formula & space group & functional & average distance d_avg from Pd to the 6 nearest atoms [Å] & average distance d_avg from Zn to the 6 nearest atoms [Å] \\
\hline
La4Ir4ZnPd3 & P2/m & r²SCAN & 2.739 & 2.646 \\
La-Ir-Zn-Pd compound La4Ir4Zn3Pd & P2/m & r²SCAN & 2.748 & 2.665 \\